First-principles data

Q: What does the study of doping limits (r2SCAN, against HSE06's band edges) give for cadmium germanium phosphide chalcopyrite?
A: The n-type doping limit below the conduction band minimum is 0.011 eV and the p-type pinning energy relative to the VBM is -0.07 eV.

Q: What does the study of doping limits (r2SCAN+rVV10, against HSE06's band edges) give for AgInSTe (I2_12_12_1, No. 24)?
A: The n-type doping limit below the conduction band minimum is 0.12 eV, the p-type pinning energy relative to the VBM is 0.22 eV and the higher of the two doping limits, each measured into the gap from its band edge is 0.22 eV.

Q: What does the study of doping limits (r2SCAN+rVV10, against HSE06's band edges) give for In2Mg2Te5 (P-3m1, No. 164)?
A: The n-type doping limit below the conduction band minimum is 0.23 eV and the p-type pinning energy relative to the VBM is 0.45 eV.

Task: estimate the the study of doping limits (r2SCAN+rVV10, against HSE06's band edges) result for Al3InSb4 (P-43m, No. 215).
Answer: n-type doping limit below the conduction band minimum -0.06 eV, p-type pinning energy relative to the VBM -0.49 eV and doping limit (lesser of n-type and p-type) -0.49 eV